With ωB97X-D3(BJ), we obtain for the transition state of the gas-phase ligand exchange MoO2Cl2 + Zn(C2H5)2 → MoO2(C2H5)Cl + Zn(C2H5)Cl (singlet path) a magnitude of the imaginary frequency of 102 cm-1 and a total Hirshfeld charge on the first reactant's atoms of -0.02 e.